DFT results

r2SCAN meta-GGA gives interstitial H in amorphous Ga-Zn oxide (Ga:Zn = 1:1) (remark: a learned potential made the glass; the activation energy is too high, to judge by measurements) a SD across samples of the long-range migration barrier (from the deepest site), charge +1 of 0.10 eV.
r2SCAN meta-GGA predicts that interstitial H in amorphous In-Ti oxide (In:Ti = 5:1) (remark: a learned potential made the glass; the activation energy is too high, to judge by measurements on In-Ga-Zn oxides) has a SD across samples of the long-range migration barrier (from the deepest site), charge +1 of 0.12 eV.
r2SCAN meta-GGA gives interstitial H in amorphous Sn-Zn oxide (Sn:Zn = 1:1) (remark: a learned potential made the glass; the activation energy is too high, to judge by measurements on In-Ga-Zn oxides) a SD across samples of the long-range migration barrier (from the deepest site), charge +1 of 0.11 eV.